DFT results

Stillinger-Weber (force field) run on Zn5S4Te in R3m, at 4.5 GPa (remark: without LO-TO splitting) finished: top optical phonon = 478 cm-1